Computed values

A C atom (in a molecule with no bond to the surface; bonded to 2 O and C) of intact adsorbed acetic acid on α-cristobalite SiO₂(101) slab terminated by 2.4 Me3SiO and 2.4 OH groups per nm² of surface (adsorbate coverage of 0.61 per nm²) was studied in r²SCAN ΔSCF on r²SCAN+rVV10 geometries (remark: not checked against measurements; one of several forms of this termination; at best metastable, as a reacted form is lower; less sure, as electrons probably drifted into a level that the hole pulls down), where its ΔBE(C 1s) vs. C bonded to 2 O and C in AcOH(g) equals -1.04 eV and its final-state contribution to the C 1s core-level shift relative to C bonded to 2 O and C in gas-phase AcOH equals -1.22 eV.